Simulation summary

| Formula | Case | Functional | Remark | Result |
|---|---|---|---|---|
| clean (111) surface of copper | reaction HfCl4 → HfCl3* + Cl* at a full inhibitor layer of methanesulfonic acid (bound by MeSO3H → CH3SO3* + ½ H2; 5.4 per nm²), 1.48 nm² slab cell, gas phase at 10 Pa | transition-state theory on rev-vdW-DF2//r2SCAN+rVV10 | not checked against measurements; an inhibitor lifts off the surface, over an unknown barrier; from a constrained structure, not a true saddle; includes a rearrangement of the surface; the inhibitors move aside, over an unknown barrier; the reference layer relaxed to a lower form; the top may be a constrained point on the way into the layer; with estimated vibrations | base-10 logarithm of the per-site net rate in s⁻¹ at 150 °C, assuming no competing reactions 4.2; base-10 logarithm of the per-site net rate in s⁻¹ at 250 °C, assuming no competing reactions 4.0; base-10 logarithm of the per-site net rate in s⁻¹ at 350 °C, assuming no competing reactions 2.0 |
| clean (110) surface of molybdenum | reaction MoOCl4 → MoOCl3* + Cl* at a full inhibitor layer of pyridine (bound by pyridine → C5H4N* + ½ H2; 4.6 per nm²), 1.54 nm² slab cell, gas phase at 10 Pa | transition-state theory on r2SCAN+rVV10 | not checked against measurements; a higher saddle may lie on the way; each molecule is taken to wait as the bound ion; from a constrained structure, not a true saddle; the adsorbed precursor is ionized, so this holds only at about one per cell; the product can fall back, so it assumes a further step that takes 1 s; the top may be a constrained point on the way into the layer; with estimated vibrations | base-10 logarithm of the per-site net rate in s⁻¹ at 250 °C, assuming no competing reactions -6.5; base-10 logarithm of the per-site net rate in s⁻¹ at 400 °C, assuming no competing reactions -3.0; base-10 logarithm of the per-site net rate in s⁻¹ at 550 °C, assuming no competing reactions -2.5 |
| amorphous SiO2 with 4.1 OH per nm² | reaction OH* + imidazole → N2C3H3* + H2O, 1.45 nm² cell, gas at 10 Pa | transition-state theory on HSE06-D3(BJ)//r2SCAN+rVV10 | r2SCAN+rVV10 missed its lab check on sticking probabilities; one patch of a glass that a learned potential made; the adsorbed and transition states count from slightly different forms of the surface; the reference surface relaxed to a lower form; the slab has a lower form | base-10 logarithm of the per-site net rate in s⁻¹ at 150 °C, assuming no competing reactions -13.7; base-10 logarithm of the per-site net rate in s⁻¹ at 250 °C, assuming no competing reactions -9.3; base-10 logarithm of the per-site net rate in s⁻¹ at 350 °C, assuming no competing reactions -7.9; base-10 logarithm of the per-site net rate in s⁻¹ at 450 °C, assuming no competing reactions -6.9 |
| clean (110) surface of tungsten | reaction Hf(NMe2)4 → Hf(NMe2)3* + NMe2* (Hf(NMe2)4 = tetrakis(dimethylamido)hafnium) at a full inhibitor layer of butylphosphonic acid (bound by BuPO3H2 → PC4H10O3* + ½ H2; 5.4 per nm²), less one molecule per cell,, 1.48 nm² slab cell, gas phase at 10 Pa | transition-state theory on rev-vdW-DF2//r2SCAN+rVV10 | not checked against measurements; from a constrained structure, not a true saddle; the final products' energy is unknown; the inhibitors move aside, over an unknown barrier; the reference layer relaxed to a lower form; with estimated vibrations | base-10 logarithm of the per-site net rate in s⁻¹ at 150 °C, assuming no competing reactions -104.1; base-10 logarithm of the per-site net rate in s⁻¹ at 250 °C, assuming no competing reactions -85.6; base-10 logarithm of the per-site net rate in s⁻¹ at 350 °C, assuming no competing reactions -72.9 |
| a-Si3N4 with 4.3 NH2/nm² and 4.3 NH/nm² | reaction N-H* + Ru(EtCp)(dmpd) → N-Ru(dmpd)* + EtCpH (Ru(EtCp)(dmpd) = (2,4-dimethylpentadienyl)(ethylcyclopentadienyl)ruthenium) at a full inhibitor layer of acetic acid (bound by AcOH + NH2* → C2H3O2* + NH3; 4.3 per nm²), less one molecule per cell,, 1.16 nm² slab cell, gas phase at 10 Pa | transition-state theory on rev-vdW-DF2//r2SCAN+rVV10 | not checked against measurements; a spectator ligand has slipped on or left its metal; its edge-sharing tetrahedra may be unusually reactive; one patch of a glass that a learned potential made; the slab has a lower form; with estimated vibrations | base-10 logarithm of the per-site net rate in s⁻¹ at 150 °C, assuming no competing reactions -28.0; base-10 logarithm of the per-site net rate in s⁻¹ at 250 °C, assuming no competing reactions -23.1; base-10 logarithm of the per-site net rate in s⁻¹ at 350 °C, assuming no competing reactions -19.8 |
| amorphous TiO2 with 4.1 OH/nm² | reaction [C4H9O3P]H* + MoCl5 → [C4H9O3P]MoCl4* + HCl at a full inhibitor layer of butylphosphonic acid (bound by BuPO3H2 + OH* → PC4H10O3* + H2O; 3.4 per nm²), less one molecule per cell,, 1.46 nm² slab cell, gas phase at 10 Pa | transition-state theory on r2SCAN+rVV10 | not checked against measurements; from a constrained structure, not a true saddle; one patch of a glass that a learned potential made; the products lie above the transition state; the reference layer relaxed to a lower form; with estimated vibrations | base-10 logarithm of the per-site net rate in s⁻¹ at 250 °C, assuming no competing reactions 3.6; base-10 logarithm of the per-site net rate in s⁻¹ at 400 °C, assuming no competing reactions 2.5; base-10 logarithm of the per-site net rate in s⁻¹ at 550 °C, assuming no competing reactions 1.8 |
| clean (0001) surface of ruthenium | reaction [C2H5S]* + Ru(EtCp)2 → EtCp* + [C2H5S]Ru(EtCp) (Ru(EtCp)2 = bis(ethylcyclopentadienyl)ruthenium) at a full inhibitor layer of diethyl sulfide (bound by Et2S → C2H5S* + C2H5*; 2.5 per nm²), 1.57 nm² slab cell, gas phase at 10 Pa | transition-state theory on rev-vdW-DF2//r2SCAN+rVV10 | not checked against measurements; from a constrained structure, not a true saddle; with estimated vibrations | base-10 logarithm of the per-site net rate in s⁻¹ at 150 °C, assuming no competing reactions -25.5; base-10 logarithm of the per-site net rate in s⁻¹ at 250 °C, assuming no competing reactions -20.0; base-10 logarithm of the per-site net rate in s⁻¹ at 350 °C, assuming no competing reactions -16.2 |
| bare a-HfO2 | reaction MoO2Cl2 → MoO2Cl* + Cl* at a full inhibitor layer of (dimethylamino)trimethylsilane (bound by SiMe3(NMe2) → SiC3H9* + C2H6N*; 0.8 per nm²), 1.19 nm² slab cell, gas phase at 10 Pa | transition-state theory on r2SCAN+rVV10 | not checked against measurements; one patch of a glass that a learned potential made; the product can fall back, so it assumes a further step that takes 1 s; with estimated vibrations | base-10 logarithm of the per-site net rate in s⁻¹ at 250 °C, assuming no competing reactions -0.4; base-10 logarithm of the per-site net rate in s⁻¹ at 400 °C, assuming no competing reactions -2.1; base-10 logarithm of the per-site net rate in s⁻¹ at 550 °C, assuming no competing reactions -4.1 |
| Cu2O(100) model of the Cu native oxide, with 5.6 bridging OH sites per nm² | reaction Ru(dmpd)2 → C14H21Ru* + H* (by C-H scission; Ru(dmpd)2 = bis(2,4-dimethylpentadienyl)ruthenium), 1.43 nm² slab cell, gas phase at 10 Pa | transition-state theory on r2SCAN+rVV10 | this method missed its lab check on sticking probabilities; a by-product's leaving isn't counted; the product can fall back, so it assumes a further step that takes 1 s; with estimated vibrations | base-10 logarithm of the per-site net rate in s⁻¹ at 150 °C, assuming no competing reactions -16.9; base-10 logarithm of the per-site net rate in s⁻¹ at 250 °C, assuming no competing reactions -16.3; base-10 logarithm of the per-site net rate in s⁻¹ at 350 °C, assuming no competing reactions -15.9; base-10 logarithm of the per-site net rate in s⁻¹ at 450 °C, assuming no competing reactions -15.6 |
| TiN(100) (clean surface) | reaction [C4H4N]* + Ru(tmm)(CO)3 → [C4H4N]Ru(tmm)(CO)2* + CO (Ru(tmm)(CO)3 = tricarbonyl(trimethylenemethane)ruthenium) at a full inhibitor layer of pyrrole (bound by pyrrole → C4H4N* + ½ H2; 3.9 per nm²), less one molecule per cell,, 1.78 nm² slab cell, gas phase at 10 Pa | transition-state theory on rev-vdW-DF2//r2SCAN+rVV10 | not checked against measurements; an unconfirmed saddle; with estimated vibrations | base-10 logarithm of the per-site net rate in s⁻¹ at 150 °C, assuming no competing reactions -10.8; base-10 logarithm of the per-site net rate in s⁻¹ at 250 °C, assuming no competing reactions -8.8; base-10 logarithm of the per-site net rate in s⁻¹ at 350 °C, assuming no competing reactions -7.5 |
| hydroxylated monoclinic ZrO2(-111) with 4.5 bridging OH nm⁻² | reaction RuCpEt(CO)2 → Ru(C5H5)(CO)2* + Et* (RuCpEt(CO)2 = dicarbonyl(cyclopentadienyl)(ethyl)ruthenium), 1.33 nm² slab cell, gas phase at 10 Pa | transition-state theory on r2SCAN+rVV10 | this method missed its lab check on sticking probabilities; a higher saddle may lie on the way; a lower path may exist; the product can fall back, so it assumes a further step that takes 1 s; the saddle covers only part of the step; with estimated vibrations | base-10 logarithm of the per-site net rate in s⁻¹ at 150 °C, assuming no competing reactions -17.3; base-10 logarithm of the per-site net rate in s⁻¹ at 250 °C, assuming no competing reactions -16.7; base-10 logarithm of the per-site net rate in s⁻¹ at 350 °C, assuming no competing reactions -16.3; base-10 logarithm of the per-site net rate in s⁻¹ at 450 °C, assuming no competing reactions -16.0 |
| amorphous Al2O3 with 7.2 OH/nm² | reaction O-H* + Mo(MeCp)(CO)2(NO) → O-Mo(CO)2(NO)* + MeCpH (Mo(MeCp)(CO)2(NO) = dicarbonyl(methylcyclopentadienyl)(nitrosyl)molybdenum) at a full inhibitor layer of aniline (bound by aniline + OH* → C6H6N* + H2O; 4.5 per nm²), 1.11 nm² slab cell, gas phase at 10 Pa | transition-state theory on rev-vdW-DF2//r2SCAN+rVV10 | not checked against measurements; from a constrained structure, not a true saddle; one patch of a glass that a learned potential made; the final products' energy is unknown; the slab has a lower form; with estimated vibrations | base-10 logarithm of the per-site net rate in s⁻¹ at 150 °C, assuming no competing reactions -87.9; base-10 logarithm of the per-site net rate in s⁻¹ at 250 °C, assuming no competing reactions -71.6; base-10 logarithm of the per-site net rate in s⁻¹ at 350 °C, assuming no competing reactions -60.4 |
| clean (111) surface of platinum | reaction [C2H4O]H* + MoO2Cl2 → [C2H4O]MoO2Cl* + HCl at a full inhibitor layer of ethanol (bound by EtOH → C2H5O* + ½ H2; 4.2 per nm²), less one molecule per cell,, 1.67 nm² slab cell, gas phase at 10 Pa | transition-state theory on optB88-vdW//r2SCAN+rVV10 | not checked against measurements; a higher saddle may lie on the way; a lower path may exist; an unconfirmed saddle; with estimated vibrations | base-10 logarithm of the per-site net rate in s⁻¹ at 250 °C, assuming no competing reactions -1.0; base-10 logarithm of the per-site net rate in s⁻¹ at 400 °C, assuming no competing reactions -0.8; base-10 logarithm of the per-site net rate in s⁻¹ at 550 °C, assuming no competing reactions -0.6 |
| clean (0001) surface of cobalt | reaction [C4H9S]* + Ru(EtCp)2 → EtCp* + [C4H9S]Ru(EtCp) (Ru(EtCp)2 = bis(ethylcyclopentadienyl)ruthenium) at a full inhibitor layer of butanethiol (bound by BuSH → C4H9S* + ½ H2; 6.1 per nm²), 1.47 nm² slab cell, gas phase at 10 Pa | transition-state theory on r2SCAN+rVV10 | not checked against measurements; a structure isn't fully relaxed; a surface atom is drawn up, over an unknown barrier; an inhibitor lifts off the surface, over an unknown barrier; from a constrained structure, not a true saddle; the final products' energy is unknown; with estimated vibrations | base-10 logarithm of the per-site net rate in s⁻¹ at 150 °C, assuming no competing reactions -78.2; base-10 logarithm of the per-site net rate in s⁻¹ at 250 °C, assuming no competing reactions -63.5; base-10 logarithm of the per-site net rate in s⁻¹ at 350 °C, assuming no competing reactions -53.5 |